Computed values

Within GGA-PBEsol, the band of the Si-H stretch of SiH bonded to three Si (3 modes per cell) at the reacting site before the step N-H* + HfCl4 → N-HfCl3* + HCl on Si(100)-(2×1), with one NH2 and one H on each dimer, and every NH2 on the same side of the row (1.2 nm² cell) (remark: not checked against measurements) is found to have an absolute IR intensity A per cell (E-field perpendicular to the surface) of 54 km/mol.
Within r2SCAN+rVV10, the band of the free N-H stretch of weakly hydrogen-bonded NH2 bonded to Hf and Si (one mode per cell) at the reacting site after the step N-H* + Hf(NEtMe)4 → N-Hf(NEtMe)3* + HNEtMe on α-cristobalite SiO$_{2}$(101) surface with 4.9 NH$_{2}$/nm² (supercell cross-section 1.6 nm²) (remark: not checked against measurements; one of several forms of this termination; the product may have lower forms) is found to have an absolute IR intensity A per cell (E-field perpendicular to the surface) of 22 km/mol.